formula & symmetry & system & functional & theoretical band gap [eV] & observed \\
\hline
rhombohedral Bi3SbSeTe5 & No. 160 & P = 0.5 GPa & HSE06+D3 & 0.70 & - \\
Kr & Fm-3m & at 4.5 GPa & B3LYP & 9.32 & Kr (solid) at ambient pressure: band gap 11.6 eV (direct) \\
monoclinic CsAlSe2 & No. 15 & using the CsGaSe2 cell parameters & DFT (LDA) & 2.46 & - \\
Y4SnTe4 & C2/m & -1.5% biaxial strain in the (100) plane & DFT-r2SCAN & 0.00 & - \\